Simulation summary

Task: estimate the r2SCAN result for WC-type niobium nitride.
Answer: unit cell dimension a 2.953 Å, cell parameter along the c axis 2.876 Å, density 8.174 g cm⁻³, mean distance to the closest neighbouring atom 2.230 Å, shortest bond length from N to its first coordination sphere 2.230 Å and longest N bond length in the first coordination shell 2.230 Å
When NbN (P-6m2) is measured, a = 2.95, c = 2.772 Å (WC type, N-deficient, NbN0.80-NbN0.90). When NbN (hexagonal) is measured, the density is 8.43 g/cm³.

Task: estimate the PBEsol result for Ta3Au (space group P4/mmm).
Answer: mean density of states in a window of roughly ±0.2 eV centred on E_F 0.900 states/eV per atom, mean magnitude of the group velocity on the Fermi surface 3.809 10⁵ m/s, G_Hill 62.08 GPa, E_VRH 169.8 GPa, c11 268.9 GPa and c12 203.3 GPa

Task: estimate the r2SCAN+D3(BJ) result for AuPSe2 (space group P1, #1).
Answer: density 6.773 g cm⁻³, mean distance to the closest neighbouring atom 2.221 Å and avg. NN distance (Se) 2.197 Å

Q: What does PBEsol+DMFT give for TiTaGe (space group I4/mmm, #139)?
A: The calculated E_gap is 0.00 eV.

Q: What does r2SCAN+D3(BJ) give for cinnabar (HgS) (space group P3221) (+0.8% biaxial strain in the (11-20) plane)?
A: The unit cell dimension a is 4.198 Å, the cell parameter along the c axis is 9.626 Å, the density is 7.941 g cm⁻³, the mean distance to the closest neighbouring atom is 2.378 Å, the shortest bond length from S to its first coordination sphere is 2.378 Å and the longest S bond length in the first coordination shell is 2.379 Å.
In experiments on unstrained HgS (alpha, P3121), the density is 8.1 g/cm³ (298 K). In experiments on unstrained HgS (cinnabar, P3121), a = 4.15, c = 9.5 Å.

Q: What does r2SCAN give for ordered InCl0.4Br0.6 (space group C2/m, #12)?
A: The average electron effective mass is 0.29 mₑ.

Q: What does PBEsol give for ordered Sn0.25Si0.75O2 (space group P2/m, #10)?
A: The G_Hill is 161.0 GPa, the E_VRH is 401.4 GPa, the polycrystalline Poisson's ratio ν (Hill average) is 0.247, the longitudinal sound velocity v_l (polycrystalline) is 9.632 km/s and the aggregate shear-wave velocity V_S is 5.586 km/s.

Q: What does r2SCAN give for In3Al2P4N (space group Imm2, #44)?
A: The density is 4.244 g cm⁻³, the mean distance to the closest neighbouring atom is 2.338 Å, the unit cell dimension a is 3.866 Å, the b-axis length is 3.973 Å, the cell parameter along the c axis is 27.33 Å and the average distance from the N site to its 4 nearest neighbors is 2.169 Å.

Q: What does RPA@r2SCAN give for vanadium phosphide (space group I4_1md, #109)?
A: The energy relative to the NiAs-type phase is -6.99 meV/atom.

Q: What does HSE06 give for Ca4PbTe5 (space group I4/mmm, #139) (under +3.6% shear between [100] and [001])?
A: The mean distance to the closest neighbouring atom is 3.192 Å, the shortest bond length from Ca to its first coordination sphere is 3.181 Å and the longest Ca bond length in the first coordination shell is 3.225 Å.

Task: estimate the r2SCAN result for CdPbS2 (space group P4/mmm, #123).
Answer: lowest optical phonon frequency at Γ (imaginary shown as negative) 26.22 cm-1

Task: estimate the HSE06 result for BaCaNb2O6 (space group Fm-3m) (at 7.5 GPa) (remark: without LO-TO splitting).
Answer: top zone-centre optical mode 803 cm-1

Q: What does r2SCAN+D3(BJ) give for niobium oxide dibromide (space group C2, #5)?
A: The volume is 23.0 Å³ per atom.

Q: What does r2SCAN give for AgCuF6 (space group R-3, #148) ((11-20)-plane biaxial strain: +1.2%)?
A: The lowest optical phonon frequency at Γ (imaginary shown as negative) is 123.9 cm-1.

Q: What does HSE06 give for PtPdNi2Si2 (space group P4mm, #99)?
A: The calculated E_gap is 0.00 eV.

Q: What does PBEsol give for HfTaW2Mo4 (space group P4/mmm, #123)?
A: The volume is 16.1 Å³ per atom.